Computed values

When Sn2AsS (R-3m) (-3.6% uniaxial strain along [11-20]) is calculated with DFT-LDA, the volume per atom is 22.5 Å³/atom.

When Ti3MoRu2 (P4/mmm) is calculated with SG4, the volume per atom is 14.6 Å³/atom.